{"formula": "Li2TaNbO6", "sg": "R3", "case": "+0.8% uniaxial strain along [11-20]", "xc": "PBEsol", "strain energy [meV atom⁻¹]": 0.281, "uniaxial stress (tension positive) [GPa]": 1.500}
{"formula": "Zn3HgS2Se2", "sg": "Pmm2", "xc": "PET-OMat-S (machine-learned potential)", "bulk elastic modulus [GPa]": 57}
{"formula": "AuNi2", "sg": "I4/mmm", "case": "spins alternating (110) planes", "xc": "PBEsol", "cell length a [Å]": 2.959, "unit-cell parameter c [Å]": 8.602, "theoretical density [g/cm³]": 13.86, "average nearest-neighbor distance ⟨dNN⟩ [Å]": 2.469}
{"formula": "CeB6", "sg": "Pm-3m", "case": "+0.5% uniaxial strain along [111]", "xc": "PBE", "theoretical band gap [eV]": 0.00}
{"formula": "TiAl", "sg": "P4/nmm", "case": "+3% uniaxial strain along [110], other dimensions held", "xc": "r²SCAN", "density of electronic states g(E) within roughly 0.2 eV on either side of the Fermi level [states/eV per atom]": 0.905, "uniaxial stress (tension positive) [GPa]": 4.046}
{"formula": "monoclinic ZrO2", "sg": "P21/c", "observed": "formation enthalpy -1100.6 kJ/mol, or -3.8023 eV/atom (baddeleyite)", "xc": "SevenNet-0+D3(BJ) (machine-learned potential)", "formation energy from the elements [eV/atom]": -3.44}
{"formula": "YAlSe3", "sg": "Imma", "xc": "PBEsol", "formation energy from the elements [eV/atom]": -1.21}
{"formula": "ordered Sn0.2Si0.8C", "sg": "R3m", "xc": "PBE", "formation energy from the elements [eV/atom]": 0.05}
{"formula": "Nb5Se4", "sg": "I4/m", "xc": "PBEsol", "formation energy from the elements [eV/atom]": -0.77}
{"formula": "WCrSiN", "sg": "Pmm2", "case": "on the lattice of WMoSiN", "xc": "revPBE", "net magnetization [Bohr magnetons per atom]": 0.33}
{"formula": "Na2Cl3", "sg": "R-3c", "xc": "PBEsol", "mean atomic volume [A^3/atom]": 23.9}
{"formula": "Co2Ni2SiGe3", "sg": "Pm", "xc": "PBEsol", "formation energy from the elements [eV/atom]": -0.40}
{"formula": "In2GaAl2Sb5", "sg": "Cm", "case": "-4.5% biaxial strain in the (001) plane", "xc": "vdW-DF2", "strain energy [meV atom⁻¹]": 31.28, "average of the two in-plane principal stresses (tension taken as positive) [GPa]": -3.272}
{"formula": "Na3LiV4O12", "sg": "C2", "xc": "PBE+U", "mean atomic volume [A^3/atom]": 14.5}
{"formula": "MnCo3", "sg": "Pm-3m", "xc": "PET-OMat-S (machine-learned potential)", "bulk elastic modulus [GPa]": 109}
{"formula": "WMoIrPt", "sg": "Pmm2", "case": "+2% uniaxial strain along [001]", "xc": "PBE", "remark": "doubtful", "strain energy [meV atom⁻¹]": 8.439}